Simulation summary

Y3FeInS7 in P63, with the lattice vectors of La3FeInS7; SCAN+rVV10; net moment 0.33 μB/atom
Ni8Zn in I4/mmm, +2% axial strain in the [110] direction; DFT-PBEsol; net moment 0.41 μB/atom
GdScCu4 in Pnnm; DFT-r2SCAN; net moment 1.23 μB/atom
V2SnPt2S10 in Cm, with the lattice vectors of V2SnPt2Se10; r2SCAN+D3(BJ); net moment 0.14 μB/atom